First-principles data

According to PBEsol ΔSCF on r²SCAN geometries, Li on Ga's site next to interstitial Li in wurtzite GaN in P63mc (charge -1, atom: Li with 5 N at 1.90 to 2.38 Å, 1 Li at 1.92 Å and 4 Ga at 2.32 to 2.54 Å, part of the defect) (remark: such values missed their lab check, which had only other elements) has a Li 1s core-level shift with respect to Li_Ga in the -2 charge state of 2.49 eV.